## β-Si$_3$N$_4$, Ge on the Si site adjacent to a missing Si atom (Ge$_\text{Si}$–v$_\text{Si}$), charge -1, spin 1/2, about C1 symmetry, nucleus: N with 2 Si at 1.63 Å, 3.17 Å from the atom with the most spin
HSE results
net p spin on the atom (in its PAW sphere): 0.018 electrons

## Σ3 (112)[1-10] symmetric tilt grain boundary in fluorite NiSi2
r²SCAN results
remark: not checked against measurements
grain boundary energy: 0.637 J/m²
excess volume per area: 0.15 Å